First-principles data

DFT (PBEsol) run on tetragonal AgPdHf2 (#123) (remark: without LO-TO splitting) finished: highest optical phonon frequency at Γ = 135 cm⁻¹
DFT-LDA run on trigonal Cd2MgS3 (#164), -1% (0001) biaxial strain finished: strain-induced change in total energy = 1.782 meV/atom, average of the two in-plane principal stresses (tension taken as positive) = -1.524 GPa
HSE06 hybrid DFT run on orthorhombic Al3ZrHf2 (#65), at the lattice parameters of Hf2ZrIn3 (remark: without LO-TO splitting) finished: highest optical phonon frequency at Γ = 241 cm⁻¹
DFT (PBEsol) run on rhombohedral Zn4CdSeTe4 (#160), under biaxial strain of +2.4% in the (10-10) plane, other dimensions fixed finished: strain-induced change in total energy = 11.17 meV/atom, average of the two in-plane principal stresses (tension taken as positive) = 2.526 GPa